Simulation summary

## Ta11W (Cmmm), (010) surface, 6.9 Å film
r2SCAN results
⟨dNN⟩: 2.775 Å
slab thickness between the outermost nuclei: 4.602 Å
minimum distance between any two atoms: 2.740 Å

## K3Cu2F7 (I4/mmm), neutral F monovacancy (V(F)) (site 3 of 3), supercell of 24 atoms
HISS results
total spin magnetic moment of the cell: 3 μB
maximum local spin moment: 0.741 μB